When the (100) surface of NiSe in P42/mnm (9.6 Å film) is calculated with HSE06, the work function Φ is 5.68 eV.

We ran r2SCAN+rVV10 on a (001) slab of NbNi2 in I4/mmm, no. 139 (film thickness 11.7 Å) and found that its work function Φ is 5.19 eV.

We ran HSE12s on a (010) slab of ZrTaW2C4 in P21/m, no. 11 (film thickness 7.8 Å) and found that its work function Φ is 3.97 eV.

We ran r2SCAN on a (10-11) slab of Sr6Rh2Ag in P-31m, no. 162 (film thickness 9.5 Å) and found that its work function Φ is 2.43 eV.

We ran HSEsol+SOC on a (110) slab of CaIrGaSn in Cmc21, no. 36 (film thickness 11.8 Å) and found that its work function Φ is 4.52 eV.

We ran v2-sregTM on a (001) slab of BaPd4B in Pnma, no. 62 (film thickness 11.9 Å) and found that its work function Φ is 3.01 eV.

When a (001) slab of TaIrSi in Pnma, no. 62 (film thickness 7.3 Å) is calculated with HSE12s, the work function Φ is 4.72 eV.

We ran vdW-DF-cx on a (11-20) slab of La2Pd2SiAs in P-6m2, no. 187 (film thickness 10.7 Å) and found that its work function Φ is 3.82 eV.

We ran r2SCAN on the (110) surface of RuCo2GeSi2 in P4mm (4.1 Å film) (remark: doubtful) and found that its work function Φ is 4.71 eV.

When a (100) slab of Ba2In3Bi2 in C2/m, no. 12 (film thickness 17.3 Å) is calculated with optB88-vdW, the work function Φ is 3.60 eV.

When a (110) slab of RhPdZnAl in P4mm, no. 99 (film thickness 10.7 Å) is calculated with r2SCAN, the work function Φ is 4.84 eV.

We ran PBEsol on an antimony dopant on a selenium site (Sb_Se) (site 7 of 7) in a sheet of Sn4SSe7 (1 out of 21) and found that its work function Φ is 5.61 eV.